Simulation summary

crystal  space group  method  result  lab value
orthorhombic AsInO3  Pnma, no. 62  r²SCAN  density 6.30 g/cm³; energy above competing phases 43 meV/atom; cohesive energy 4.27 eV/atom  -
calcite-type BFeO3  -  r²SCAN+U+rVV10  density 4.26 g/cm³; energy above competing phases -24 meV/atom  density = 4.28 g/cm³ (trigonal, 298 K, X-ray density)